DFT results

We ran GGA-PBE on a Sb-on-N substitution (Sb_N) (next to 5 Sc) in ordered Sc0.75Ga0.25N (Pm) (substitution level 1/16) and found that its lattice constant a is 5.271 angstrom, its unit-cell parameter b is 3.529 angstrom, its c is 6.188 angstrom, its mean dopant–neighbour distance over the 5 closest atoms is 2.806 angstrom and its volumetric strain based on volume per atom is 9.912 %.

We ran GGA-PBEsol on a sheet of GeSb2SeTe3 and found that its lattice constant a is 4.142 angstrom and its vertical distance between the top and bottom atoms is 10.63 angstrom.